Calculated properties

derived from Berry phases under strain for piezoelectricity (r2SCAN+U, with HSE06's ε∞) run on Al3 Cr3 Li4 O16 Sb2 [Cm] finished: sensing figure of a clamped film = 4.4 GV/m